First-principles data

Calculations on diffusion of Hf along the Σ11 (113)[1-10] symmetric tilt GB in fcc Cu with RPBE (remark: the same calculation in r2SCAN missed its lab check) yield an E_m of the substitutional Hf–Cu vacancy pair along [1-10] of 1.01 eV and an E_m of the substitutional Hf–Cu vacancy pair along [33-2] of 1.21 eV.